Computed values

formula  symmetry  system  theory  remark  result
gas-phase EI fragmentation pathway TiH2F + e⁻ → TiH2 + F⁺ + 2e⁻  -  -  PBE0-D3(BJ)//ωB97X-D3(BJ)  not checked against measurements  thermochemical threshold at 0 K 23.59 eV
gas-phase dissociation NiCl2(NCMe)⁻ (in loosely held pieces) → NiCl(NCMe) + Cl⁻  -  NCMe: acetonitrile  ωB97M-V//ωB97X-D3(BJ)  not checked against measurements  energy change on dissociation at 0 K 1.88 eV
LaIr2As2  P4/nmm  r2SCAN structure  DFT-HSE06  -  (ρ₀λ)_a, constant mean free path 17.8 ×10⁻¹⁶ Ω m²; ρλ along the c axis at constant λ 36.1 ×10⁻¹⁶ Ω m²; ρλ product (constant mean free path, from the direction-averaged conductivity) 21.5 ×10⁻¹⁶ Ω m²
a-In–Ga–Zn–O with cation ratio In:Ga:Zn = 4:2:3  -  Zn atom (bonded to 4 O at 1.90 to 2.23 Å), defect-free, quenched sample 6  DFT-r2SCAN  such values missed their lab check; a learned potential made the glass  C_Q (e²qQ/h) of ⁶⁷Zn 30.8 MHz; quadrupolar asymmetry 0.81
bare CoSi2(111), ending in a Si-Co-Si trilayer  -  Co atom (in C4CoO4; bonded to 4 C, and to Si of the surface; Co-C 1.76 to 1.83 Å, Co-surface Si 2.46 Å) of reacted Co2(CO)8 (split into 2 × C4CoO4 (on Co and Si)), coverage 0.91 per nm²  r2SCAN+rVV10  other products may be lower  Δz above the uppermost heavy atom of the adsorbate-free surface 2.2 Å
amorphous oxide of In and Zn in the atomic ratio 1:1  -  O atom (bonded to 2 In and 2 Zn at 1.95 to 2.49 Å), defect-free, quenched sample 4  r2SCAN with semicore states  such values missed their lab check; a learned potential made the glass  ¹⁷O quadrupole coupling C_Q (eQV_zz/h) -2.98 MHz
wurtzite Al0.67Sc0.33N with Ca on 4.17% of the cation sites and Si on 4.17% of the cation sites  -  stress-free, one quasi-random Al28Sc16Si2Ca2N48 cell, single domain  DFT-r2SCAN  not checked against measurements  piezoelectric stress constant e33 2.29 C/m²; piezoelectric stress constant e31 -0.63 C/m²; piezoelectric stress constant e15 -0.27 C/m²; e31,eff of a substrate-clamped thin film -2.03 C/m²
gaseous SbHBr⁻  -  singlet, anion of: bromohydridoantimony  ωB97X-D3(BJ)  -  d(Sb–H) 1.718 Å; d(Sb–Br) 2.611 Å; bromine–antimony–hydrogen angle 92 °
interstitial O in non-crystalline InGaZnO4  -  mean over sites, Fermi level at the conduction band minimum, against ½O2  HISS  a learned potential made the glass; not checked against measurements, and a related check on crystals missed  defect formation energy E^f[X^q] for q = 0 0.88 eV; defect formation energy E^f[X^q] for q = -2 -1.96 eV
TiN(111) capped by 1 ML O in the next-layer N positions, with one in three O bearing H  -  reaction Ru(tmm)(CO)3 → Ru(tmm)(CO)2* + CO (Ru(tmm)(CO)3 = tricarbonyl(trimethylenemethane)ruthenium) at a full inhibitor layer of trimethoxy(propyl)silane (bound by Si(nPr)(OMe)3 + H* → SiC5H13O2* + CH4O; 1.8 per nm²), 1.62 nm² cell, gas at 10 Pa  transition-state theory on rev-vdW-DF2//r2SCAN+rVV10  not checked against measurements; from a constrained structure, not a true saddle; with estimated vibrations  log10(k/s⁻¹) from the adsorbed state at 250 °C -8.2
H-covered Si(100)-p(2×1) with all dimers doubly occupied (one H per dimer Si)  -  reacted butanal (turned into C4H9O (with H from the slab, on Si)), coverage 0.85 per nm²  r2SCAN on r2SCAN+rVV10 geometries  other products may be lower  vacuum-level shift upon adsorption (vs. the adsorbate-free surface) -0.10 eV
the gas-phase dissociation C2F6⁺ → CF3⁺ + CF3  -  parent molecule: hexafluoroethane  ωB97M-V//ωB97X-D3(BJ)  not checked against measurements  energy change on dissociation at 0 K 0.78 eV
nickel monosilicide  Pnma  substitutional In on the Si site (In_Si)  r2SCAN + defect scattering theory  not checked against measurements  direction-averaged residual resistivity per atomic percent in the dilute limit 3.40 μΩ cm per at.%; dilute-limit defect resistivity per at.% for current along a 3.07 μΩ cm per at.%; Δρ0,b/c in the dilute limit 3.77 μΩ cm per at.%; c-axis residual resistivity per atomic percent in the dilute limit 3.34 μΩ cm per at.%
Cu(111) without adsorbates  -  one impact of a neutral 50 eV Ar atom, incident along the normal, aimed at a point 0.1 Å from the highest Cu atom, on a line that passes 0.10 Å from Cu at the top and 1.36 Å from Cu 2.1 Å below the top, slab at 0 K  r2SCAN molecular dynamics  one trajectory, not a mean  E_kin of the remaining atoms at the final time step (172 fs) 11.94 eV; end-of-run PE gain (after 172 fs) 20.54 eV; time-integrated power lost through damping to the surrounding solid at the end of the 172 fs trajectory 12.11 eV
the reaction CH2C(O)NC* + O* → CHC(O)NC* + OH* on Ru(10-15)  -  -  optB88-vdW//rev-vdW-DF2  not checked against measurements  ΔEr (each adsorbed species calculated separately) 0.71 eV
OSG network (SiCOH) of composition Si27C18O45H54 with 1.5 silicon atoms per CH3 group  -  reaction Si-O + CH3OH → Si-OCH3 + H-O of one molecule with one Si-O bond, at one 1.63 Å bond picked for a low transition state, with the attacked Si bonded to 4 O, and the leaving O to 2 Si at an angle of 134° to the bond  PBE0-D3(BJ) on r2SCAN+rVV10 geometries  barely checked against measurements; the glass is a bond-switching model; probably about 0.2 eV too low, to judge by coupled cluster on molecules  ETS (vs. free gas + empty glass) 0.93 eV; barrier to reaction from the molecule's energetically most favourable state beside the bond 1.42 eV